According to r2SCAN+rVV10, InNa5Cl8 [Cmmm] has an electron effective mass of 1.10 m₀. According to DFT (r2SCAN), RuIn3K4O8 [R-3m] has an electron effective mass of 8.90 m₀. According to DFT (r2SCAN), ZnMgK2F6 [P4/mmm] has an electron effective mass of 0.55 m₀. At the DFT (r2SCAN) level, LiH2As3O9 [P2_1/c] shows an electron effective mass of 0.60 m₀. At the r2SCAN+rVV10 level, NaCaBr3 [R-3] shows an electron effective mass of 0.35 m₀. At the r2SCAN+rVV10 level, IrAt3 [C2/m] shows an electron effective mass of 0.67 m₀. At the r2SCAN+U level, MoP2O7 [P2_1/c] shows an electron effective mass of 11.00 m₀. At the r2SCAN+rVV10 level, Sr2GeSe4 [P2_1/m] shows an electron effective mass of 0.71 m₀. According to r2SCAN+U+rVV10, MnCu2K2Br6 [C2/m] has an electron effective mass of 0.42 m₀. According to r2SCAN+rVV10, Cs2H2TeSe [Pm] has an electron effective mass of 0.74 m₀. According to DFT (r2SCAN), Bi2P4O13 [C2/c] has an electron effective mass of 1.50 m₀. At the r2SCAN+rVV10 level, Ba2Ca2Sb2S [I4/mmm] shows an electron effective mass of 0.28 m₀.